AlRu2Ta [P4/mmm], Ir substitutional on Ru, 1 out of 16 by PBEsol → substitution energy E_sub 0.05 eV
BaCdAsF [P4/nmm], Cu substituting for Cd, 1 in 8 by MACE-MPA-0+D3(BJ) (machine-learned potential) → substitution energy E_sub 0.90 eV